Within r²SCAN, the Ag3 Pd2 Sr1 (10-10) surface (space group #191) (another cut of the same face) is found to have a surface energy σ of 1.10 J/m². As2 Sc1 Ti3 (space group #107) was studied in r²SCAN, where its magnetic moment equals 0.00 Bohr magnetons per atom. Within r²SCAN, the (110) surface of Ti3O5 (space group C2/m) is found to have a surface energy σ of 1.02 J/m². Within an optimally tuned hybrid (PBE-based, with a spin-orbit correction), Na1 Sb1 Se2 (space group #166) is found to have a min. direct gap minus E_g (optimally tuned hybrid DFT) of 0.20 eV. Within r2SCAN+rVV10, the (102) surface of Cu2MgSiTe4 (space group I-42m) is found to have a surface energy σ of 0.52 J/m². The (10-1) surface of LaIn3S6 (space group P21/m) was studied in r²SCAN, where its surface energy σ equals 0.17 J/m². Within r²SCAN, the Ca1 Ge1 N1 (111) surface (space group #129) is found to have a workfunction of 3.16 eV. Cd1 O4 Sr3 (space group #65) was studied in r2SCAN+rVV10, where its shear modulus μ equals 52 GPa and its modulus of elasticity equals 134 GPa. Within r2SCAN+rVV10, Al1 B1 Cd1 O4 (space group #62) is found to have a magnetic moment of 0.00 Bohr magnetons per atom. Ge15 Hf24 Zn1 (space group #44) was studied in r²SCAN, where its calculated band gap equals 0.00 eV. Within r²SCAN, Pt2 U1 Zn4 (space group #136) is found to have an atomic volume of 16.9 Å^3/atom. Within an optimally tuned hybrid (PBE-based), Ag1 Ca2 In1 Te4 (space group #121) is found to have a tuned short-range Fock exchange fraction α of 39.4 % and a Wannier spread Ω of the orbital used for tuning of 2.94 Å². Within r2SCAN+rVV10, the (001) surface of Si2Te (space group Pmmn) is found to have a workfunction of 4.10 eV. Within r2SCAN+rVV10, Pr2PdBi4 (space group P-4m2) is found to have a formation enthalpy of -0.78 eV per atom. The (100) surface of Nb3Sb (space group Pm-3n) was studied in the study of adsorption in HSE06+D4 (starting from r2SCAN's structures), where its S* adsorption energy ΔE_ads (hybrid DFT, HSE06+D4) equals -3.40 eV. Within r2SCAN+rVV10, the (100) surface of Zn2SnSiP4 (space group I-4) is found to have a surface energy σ of 1.12 J/m². Au1 In1 Zr6 (space group #200) was studied in r²SCAN, where its formation enthalpy equals -0.34 eV per atom. Cu2HgSiTe2Se2 (space group Fmm2) was studied in HSE06, where its calculated band gap equals 0.73 eV. Within r²SCAN, half-Heusler TiCoSb is found to have a formation enthalpy of -0.66 eV per atom. Within a learned potential, on slabs that it relaxed and DFT didn't, Ca2 Ge3 O8 (space group #12) is found to have an area-weighted surface energy of the Wulff shape (MLIP-relaxed slabs, no DFT relaxation) of 1.06 J/m², a fractional contribution of the dominant facet family to the Wulff surface area, using MLFF-relaxed rather than DFT-relaxed slabs of 31 %, a flatness of the Wulff construction from slabs optimized with a machine-learned interatomic potential and not with DFT of 1, a Wulff shape elongation (MLIP-relaxed slabs, no DFT relaxation) of 1.314 and a sphericity Ψ of the Wulff construction from slabs optimized with a machine-learned interatomic potential and not with DFT of 0.93. Within r²SCAN, Ti6GaC (space group R-3) (species: Br Cl2 F2) is found to have an energy given off on taking up solid Br of 2.06 eV per Br atom, a first-stage gravimetric Br uptake capacity of 129.9 %, an energy release (−ΔE) on reactive uptake of Cl2 of 5.62 eV per molecule, a Cl2 mass uptake (step 1) of 19.2 %, an energy release (−ΔE) on reactive uptake of F2 of 9.98 eV per molecule and a F2 mass uptake (step 1) of 15.4 %. the Ba2 Pd1 Sr1 (010) surface (space group #71) was studied in RPBE, where its ΔE_O (RPBE) equals -2.01 eV. Within derived from HSE06, and from the study of self-trapping (r2SCAN, with the carrier's self-interaction removed), with any spin-orbit correction, Bi6 O18 Ti3 W1 (space group #1) is found to have a calculated bandgap with any SOC correction, minus the depth of the hole polaron level of 2.44 eV. Within HSE06, Mn1 O9 Sr3 Ti2 (space group #164) is found to have a calculated smallest valence-to-conduction band separation at the same k-point of 3.48 eV. Within r²SCAN, Ga2 Ge1 O5 (space group #2) is found to have a hydrogenic donor ionization energy E_D of 44.7 meV, an effective Bohr radius of a hydrogenic donor of 15.0 Å and a static permittivity ε_s in the screened Coulomb potential of a point charge of 10.6. H4 Na2 Ni1 (space group #139) was studied in PBEsol, where its atomic volume equals 9.6 Å^3/atom. Within RPBE, the Chevrel-phase Mo3Se4 (10-11) surface is found to have a ΔE_O (RPBE) of 0.48 eV, an energy of adsorption of CO (GGA-RPBE) of -1.12 eV and a ΔE(*O) − ΔE(*CO) (GGA-RPBE) of 1.60 eV. Within r2SCANh, Cr2 O4 Si1 (space group #70) is found to have a site magnetic moment (max.) of 2.98 μB, a saturation magnetization of 0.00 T and an E(lowest non-FM order) − E(FM) of -167 meV per magnetic atom. Within r²SCAN, ordered TlSe0.5S0.5 (space group #69) is found to have an atomic volume of 28.1 Å^3/atom. Within r²SCAN, C4 Hf1 Ta2 U1 (space group #160) is found to have a B_0 of 247 GPa. Within r²SCAN, Ba2 Ca2 O11 P2 Se1 (space group #14) is found to have an atomic volume of 16.4 Å^3/atom. As2TeSe2 (space group C2/m) was studied in r2SCAN+rVV10, where its B_0 equals 27 GPa.